DFT results

With r2SCAN+rVV10, we obtain for SrNb₂O₆ (101) on BeO (101̄0) a work of interfacial separation of 0.80 J/m², a smallest cross-interface atomic separation of 1.65 angstrom and an interface dipole (ID) of -0.20 eV.
With r2SCAN+rVV10, we obtain for Be (0001) on Y₂C₃ (100) a work of interfacial separation of 1.99 J/m², a smallest cross-interface atomic separation of 1.88 angstrom and a ΔΦ (film relative to the substrate) of 2.46 eV.
Calculations on cubic GeTe (110) on BaTe₂ (101) with r2SCAN+rVV10 yield a work of interfacial separation of 0.75 J/m², a smallest cross-interface atomic separation of 2.71 angstrom and an interface dipole (ID) of 0.41 eV.
With r2SCAN+rVV10, we obtain for VB (001) on MoB₂ (101̄4) a work of interfacial separation of 5.10 J/m², a smallest cross-interface atomic separation of 1.81 angstrom and a ΔΦ (film relative to the substrate) of -0.76 eV.
Calculations on ZrCoBi (110) on Rb₂S (110) with r2SCAN+rVV10 yield a work of interfacial separation of 0.98 J/m², a smallest cross-interface atomic separation of 2.34 angstrom and an interface dipole (ID) of 2.71 eV.
Calculations on AuSn (0001) on VTc (111) with r2SCAN+rVV10 yield a work of interfacial separation of 4.39 J/m², a smallest cross-interface atomic separation of 2.69 angstrom and a ΔΦ (film relative to the substrate) of 0.68 eV.
With r2SCAN+rVV10, we obtain for TaSi₂ (0001) on AgLaOS (102) (remark: this method failed a lab check: work of separation) a work of interfacial separation of 1.58 J/m².
Calculations on the Zn (0001)–HfSi (210) interface with r2SCAN+rVV10 yield a work of separation (WoS) of 1.67 J/m², a work of adhesion (lesser of the work of separation and twice the metal surface energy) of 1.15 J/m², an angle of contact of 0 deg and an interfacial separation of 1.98 angstrom.
Calculations on TaSi₂ (101̄0) on Cu₂SiSe₃ (010) with r2SCAN+rVV10 (remark: this method failed a lab check: work of separation) yield a work of interfacial separation of 1.76 J/m².
With r2SCAN+rVV10, we obtain for a stack of two ZrNCl monolayers an interlayer separation energy of 0.242 J/m², an interlayer sliding stiffness of 11.4 GPa/nm and an interlayer gap measured between outermost atom centers of 3.011 angstrom.
Calculations on cubic CdS (110) on Lu₂WO₆ (001) with r2SCAN+rVV10 yield a work of interfacial separation of 0.84 J/m², a smallest cross-interface atomic separation of 2.11 angstrom and an interface dipole (ID) of 0.76 eV.
With r2SCAN+rVV10, we obtain for YN (100) on cubic HfO₂ (110) a work of interfacial separation of 2.56 J/m², a smallest cross-interface atomic separation of 2.26 angstrom and an interface dipole (ID) of -0.66 eV.
Calculations on CoSi₂ (110) on YCrO₃ (100) with r2SCAN+rVV10 (remark: this method failed a lab check: work of separation) yield a work of interfacial separation of 2.09 J/m².
Calculations on MgAu (110) on InGa₃N₄ (010) [wurtzite (11-20)] with r2SCAN+rVV10 (remark: this method failed a lab check: work of separation) yield a work of interfacial separation of 2.19 J/m².
With r2SCAN+rVV10, we obtain for ZnTe (110) on ScAl₃C₃ (0001) a work of interfacial separation of 1.54 J/m², a smallest cross-interface atomic separation of 2.10 angstrom and an interface dipole (ID) of 3.22 eV.
Calculations on PbTi₃O₇ (100) on SiGe (110) with r2SCAN+rVV10 yield a work of interfacial separation of 1.48 J/m², a smallest cross-interface atomic separation of 1.64 angstrom and an interface dipole (ID) of -1.27 eV.